Simulation summary

crystal & space group & functional & result \\
\hline
pentaborane & I4mm, no. 107 & HSE06+BSE & lowest direct exciton binding energy 1.863 eV; E_opt (first bright exciton) 5.035 eV; reflectance at 589 nm 7.575 %; refractive index at 589 nm 1.760 \\
PdCo4 & I4/m & PET-OMat-S (machine-learned potential) & B0 166 GPa \\